According to DD-r2SCANH, CaC2-III (C2/m) has a computed direct gap E_g,dir of 5.304 eV.
At the DD-r2SCANH+SOC level, rhombohedral ZnHfF6 (R-3) shows a computed direct gap E_g,dir of 12.80 eV.
According to HSE06, Lu3CuO6 (P-1) (+3% uniaxial strain along [100]) has a computed direct gap E_g,dir of 2.504 eV, an E_strained − E_unstrained of 5.880 meV per atom and an axial stress under uniaxial loading (tensile positive) of 4.994 GPa.
At the B1WC level, wurtsalt ZnZrN2 shows a computed direct gap E_g,dir of 3.940 eV.
At the HISS level, Ag2ZnSiS4 (I-42m) shows a computed direct gap E_g,dir of 3.019 eV. Experiment gives Ag2ZnSiS4 (Pc) an optical gap of 3.28 eV.
According to DD-r2SCANH, orthorhombic HfGeO4 (Cmmm) ((001)-plane biaxial strain: +3%, cell clamped out of plane) has a computed direct gap E_g,dir of 3.864 eV.
According to DD-RSH-CAM, tetragonal InGa2AlAs4 (I-4) has a computed direct gap E_g,dir of 1.440 eV.
At the SOGGA11-X level, Al2Se5 (I4/m) (+2% uniaxial strain along [100]) shows a computed direct gap E_g,dir of 4.039 eV.
According to HSE06, rhombohedral K3RbZnAs2 (R3m) has a computed direct gap E_g,dir of 1.442 eV.
According to mBEEF, Lu2Ti2O7 (C2/m) (-1.5% uniaxial strain along [001]) has a computed direct gap E_g,dir of 4.356 eV.
According to r²SCAN, cuprite Cu2O (+2.25% axial strain in the [111] direction) has a computed direct gap E_g,dir of 0.756 eV. In the lab, unstrained Cu2O (Pn-3m) shows a band gap of 2.0 eV (bulk).
According to PBE0, monoclinic Cu2ZnSiSSe3 (Cm) ((001)-plane biaxial strain: +1.6%, cell clamped out of plane) has a computed direct gap E_g,dir of 2.304 eV, an E_strained − E_unstrained of 4.932 meV per atom and an avg. in-plane stress (+ = tension) of 2.314 GPa.